Calculated properties

InAl4SbAs4 (R3m) (biaxially strained by +1% in the (11-20) plane) was studied in DFT (PBEsol), where its lowest zone-center optical phonon frequency (negative if imaginary) equals 36.72 cm-1.
ZnCdAt4 (P2221) (+1.8% shear strain between [010] and [001]) was studied in DFT-LDA (remark: doubtful: it relaxed to a cell whose proportions differ from the given one's by over 8%), where its energy relative to the unstrained structure equals 0.431 meV/atom and its τ_shear equals 0.194 GPa.